Computed values

Crystal  Space group  Method  Result
MgCa₃S₄  Cmmm, #65  DFT-LDA  average volume per atom 20.4 Å3/atom
AuPd₄  Immm, #71  DFT (PBEsol)  bulk modulus 198 GPa